Computed values

the gas-phase dissociative ionization e⁻ + c-C4F7 → C4F6⁺ (SMILES FC1(F)[C]C(F)(F)C1(F)F) (rearranged) + F + 2 e⁻ (parent molecule: heptafluorocyclobutyl radical) was studied in ωB97M-V//ωB97X-D3(BJ) (remark: not checked against measurements), where its Eth (thermochemical, 0 K) equals 12.17 eV.

a lone Ru adatom on the Mn-alloyed W(110) surface, with Mn in 25% of top-layer sites was studied in transition-state theory on PBEsol (remark: not checked against measurements; the added element's arrangement is assumed), where its hopping rate per path in the easiest direction at 25 °C equals 0.00044 s⁻¹, its hopping rate per path in the easiest direction at 100 °C equals 0.59 s⁻¹, its hopping rate per path in the easiest direction at 250 °C equals 2200 s⁻¹ and its hopping rate per path in the easiest direction at 400 °C equals 210000 s⁻¹.